Simulation summary

Calculations on the (101̄) face of B₆O₇N₅H₁₁ (P2₁) with r2SCAN+rVV10 yield a surface energy per unit area of 0.47 J/m2.
Calculations on LiDy₂VO₆ (Pm) with HSE06 (remark: 4f levels left out) yield a calculated minimum direct energy gap of 2.45 eV and a calculated E_gap with SO coupling of 2.41 eV.
Calculations on cubic HfMo₂O₈ (P2₁3) with r²SCAN yield a volume of 17.4 Å³/atom.
With r²SCAN, we obtain for Cs₂CdTiO₄ (I4̄) a B_0 of 48 GPa.
Calculations on Cu3GaS4 (P2221) with r2SCAN, from the optical spectrum yield an intraband plasma frequency of 2.69 eV.
With r²SCAN, we obtain for Tl4O3 (P21/m) a total magnetic moment per atom of 0.00 μ_B/atom.
Calculations on Te₇S (P3₂21) with r2SCAN+rVV10 yield a shear modulus G of 12 GPa and an elastic modulus of 31 GPa.
Calculations on MgZn₇Se₈ (F4̄3m) with HSE06 yield a calculated electronic band gap of 2.49 eV.